According to PBEsol, PbSiGe2 (P-4m2, No. 115) has an a-axis lattice constant of 4.150 Å, a lattice constant c of 24.02 Å, a calculated density of 6.110 g/cm3, an avg. NN distance r_NN of 2.521 Å, a smallest first-neighbour distance of germanium of 2.446 Å and a largest Ge–ligand distance in the first coordination shell of 2.690 Å.

According to PET-OMat-S (machine-learned potential), zircon-type ScPO4 (I41/amd) (+1% biaxial strain in the (001) plane, other dimensions held) has a strain energy per atom of 1.883 meV per atom and an average in-plane stress (tensile positive) of 2.694 GPa.